DFT results

I4/mmm Pa(110) on P42/mnm MgF2(101) was studied in r2SCAN+rVV10, where its shortest distance across equals 2.49 Å and its interface dipole equals 0.42 eV.